Calculated properties

At the r2SCAN meta-GGA level, an interstitial Li atom in MgAl2O4 spinel shows a Bader charge of the Li atom in charge state +1 of 0.88 e.